Calculations on GaZr2(PO4)3 (#167) with hybrid DFT (HSE06) yield a calculated minimum direct band gap of 5.74 eV and a calculated band gap with SOC of 5.74 eV.